{"compound": "Pca2₁ ZrO2 with 3.12% Al on cation sites and 1.56% Cl on anion sites", "system": "cell and ions relaxed to zero stress, single Zr31AlO63Cl SQS cell, single-domain state, 1 along the long axis, 3 along P measured from the fluorite phase", "method": "r2SCAN meta-GGA", "remark": "not checked against measurements", "elastic stiffness constant C11 [GPa]": 311, "elastic stiffness constant C22 [GPa]": 376, "elastic stiffness constant C33 [GPa]": 373, "elastic stiffness constant C23 [GPa]": 123, "elastic stiffness constant C13 [GPa]": 86, "elastic stiffness constant C12 [GPa]": 119}
{"compound": "layer-ordered wurtzite AlN with dopants filling adjoining basal planes in succession (Mg on 25% and Hf on 25% of all cation sites)", "system": "Al24Mg12Hf12N48 periodic cell, no epitaxial constraint, relaxed lattice, free of domain walls", "method": "r2SCAN meta-GGA", "remark": "not checked against measurements", "elastic stiffness constant C11 [GPa]": 278, "elastic stiffness constant C12 [GPa]": 110, "elastic stiffness constant C13 [GPa]": 116, "elastic stiffness constant C33 [GPa]": 244, "elastic stiffness constant C44 [GPa]": 68}